{"formula": "cobalt", "sg": "P6_3/mmc, no. 194", "case": "brittle cleavage along a (0001) sheet of Pd solutes occupying Co lattice sites, 4.78 Pd atoms/nm² (1 per 4 primitive surface cells), charge-neutral supercell, cleaved between atomic layers 1.98 Å apart", "xc": "DFT (PBEsol)", "rigid decohesion energy at an opening of 2.2 Å [J/m^2]": 4.418, "decohesion energy for complete rigid separation [J/m^2]": 4.734}
{"formula": "aluminum", "sg": "Fm-3m, no. 225", "case": "brittle cleavage along a (111) sheet of Pt solutes occupying Al lattice sites, 3.63 Pt atoms/nm² (1 per 4 primitive surface cells), charge-neutral supercell, cleaved between atomic layers 2.30 Å apart", "xc": "r2SCAN meta-GGA", "decohesion energy for complete rigid separation [J/m^2]": 1.994}
{"formula": "copper", "sg": "Fm-3m, no. 225", "case": "cleavage fracture along a (111) sheet of N_i defects, 4.52 N atoms/nm² (1 per 4 primitive surface cells), charge-neutral supercell, cleaved between atomic layers 2.06 Å apart", "xc": "r2SCAN meta-GGA", "rigid decohesion energy at an opening of 0.25 Å [J/m^2]": 0.265, "rigid decohesion energy at an opening of 0.45 Å [J/m^2]": 0.676, "rigid decohesion energy at an opening of 0.49 Å [J/m^2]": 0.763, "rigid decohesion energy at an opening of 0.65 Å [J/m^2]": 1.107, "rigid decohesion energy at an opening of 0.9 Å [J/m^2]": 1.583, "rigid decohesion energy at an opening of 1.4 Å [J/m^2]": 2.242}